DFT results

Ba3Rh2O9 (space group R-3c, rhombohedral) | HSE06 | electronic permittivity: 5.58 | refractive index: 2.36 | birefringence: 0.203 | reflectance below the gap: 0.164 | electronic polarisability: 28.9 Å³ per formula unit
DyNiSb (space group F-43m) | r²SCAN | electronic permittivity: 16.8 | ionic permittivity: 2.97 | refractive index: 4.10 | birefringence: 0.000 | reflectance below the gap: 0.369 | electronic polarisability: 12.6 Å³ per formula unit
BiHfSbO6 (space group P-31c, trigonal) | r²SCAN | electronic permittivity: 4.74 | ionic permittivity: 29.8 | refractive index: 2.18 | birefringence: 0.069 | reflectance below the gap: 0.137 | electronic polarisability: 16.5 Å³ per formula unit
Cu2(OH)3Cl (space group C2/m, monoclinic) | r²SCAN and HSE06 (remark: has imaginary modes) | electronic permittivity: 3.29 | refractive index: 1.81 | birefringence: 0.034 | reflectance below the gap: 0.084 | electronic polarisability: 9.74 Å³ per formula unit | highest polar longitudinal frequency: 3531 cm-1 [experimental value: Cu2(OH)3Cl (atacamite, Pnma): refractive index 1.86 (at 589 nm, single value), size of the birefringence 0.047 (single crystal, at 589 nm)]
helvite (Be3Mn4Si3O12S) | r²SCAN+U and HSE06 | electronic permittivity: 2.97 | ionic permittivity: 3.64 | refractive index: 1.72 | birefringence: 0.000 | reflectance below the gap: 0.071 | electronic polarisability: 27.0 Å³ per formula unit [experimental value: refractive index 1.739 (helvite, at 589 nm)]
MnFeO(BO3) (space group Pnma, orthorhombic) | r²SCAN+U and HSE06 | electronic permittivity: 4.43 | ionic permittivity: 10.8 | refractive index: 2.10 | birefringence: 0.051 | reflectance below the gap: 0.127 | electronic polarisability: 9.07 Å³ per formula unit
Ta4Ir5Sb5 (space group I-4, tetragonal) | r²SCAN | electronic permittivity: 16.1 | ionic permittivity: 6.07 | refractive index: 4.01 | birefringence: 0.026 | reflectance below the gap: 0.361 | electronic polarisability: 58.7 Å³ per formula unit
Sr3Bi2Te2S4 (space group R-3m, rhombohedral) | r²SCAN and r²SCAN+rVV10 | electronic permittivity: 8.36 | ionic permittivity: 18.2 | refractive index: 2.89 | birefringence: 0.593 | reflectance below the gap: 0.236 | electronic polarisability: 55.0 Å³ per formula unit
Sr2Zn2O2TeSe (space group P3m1) | HSE06 | electronic permittivity: 4.92 | refractive index: 2.22 | birefringence: 0.254 | reflectance below the gap: 0.143 | electronic polarisability: 23.9 Å³ per formula unit
SrCaHfTiO6 (space group F-43m, cubic) | HSE06 | electronic permittivity: 4.37 | refractive index: 2.09 | birefringence: 0.000 | reflectance below the gap: 0.124 | electronic polarisability: 16.0 Å³ per formula unit
antifluorite Ca2Sn | HSE06 | electronic permittivity: 9.72 | refractive index: 3.12 | birefringence: 0.000 | reflectance below the gap: 0.264 | electronic polarisability: 19.1 Å³ per formula unit
Ba3In2O5Cl2 (space group I4/mmm, tetragonal) | r²SCAN | electronic permittivity: 3.85 | ionic permittivity: 20.4 | refractive index: 1.96 | birefringence: 0.055 | reflectance below the gap: 0.106 | electronic polarisability: 26.5 Å³ per formula unit